Calculated properties

At the DFT (r2SCAN) level, BeZnSi2As4 in I-4 shows a strongest infrared line of 476 cm-1, a strongest infrared line's intensity of 645 km/mol, a total infrared intensity of 1783 km/mol and a highest polar longitudinal frequency of 515 cm-1. According to r2SCAN+rVV10 and PBEsol+U, BiMnIn2S6 in P2_1/m has a strongest infrared line of 312 cm-1, a strongest infrared line's intensity of 972 km/mol, a total infrared intensity of 5389 km/mol and a highest polar longitudinal frequency of 405 cm-1. According to r2SCAN and HSE06, Nd2MgRuO6 in P21/c has a strongest infrared line of 579 cm-1, a strongest infrared line's intensity of 1043 km/mol, a total infrared intensity of 8970 km/mol and a highest polar longitudinal frequency of 712 cm-1. According to DFT (r2SCAN), potassium orthosilicate in P2_1/c has a strongest infrared line of 851 cm-1, a strongest infrared line's intensity of 660 km/mol, a total infrared intensity of 3608 km/mol and a highest polar longitudinal frequency of 919 cm-1. According to DFT (r2SCAN), vanadium antimonate in Pnna has a strongest infrared line of 572 cm-1, a strongest infrared line's intensity of 1640 km/mol, a total infrared intensity of 9269 km/mol and a highest polar longitudinal frequency of 896 cm-1. According to DFT (r2SCAN), LaYO2(O2) in Cm has a strongest infrared line of 277 cm-1, a strongest infrared line's intensity of 898 km/mol, a total infrared intensity of 3950 km/mol and a highest polar longitudinal frequency of 856 cm-1. According to r2SCAN+rVV10 and HSE06, Gd2(C3H2O6)3·6H2O in R32 has a strongest infrared line of 2954 cm-1, a strongest infrared line's intensity of 8182 km/mol, a total infrared intensity of 63044 km/mol and a highest polar longitudinal frequency of 3608 cm-1. At the DFT (r2SCAN) level, Ca6GeO8 in Fm-3m shows a strongest infrared line of 310 cm-1, a strongest infrared line's intensity of 3351 km/mol, a total infrared intensity of 10127 km/mol and a highest polar longitudinal frequency of 597 cm-1.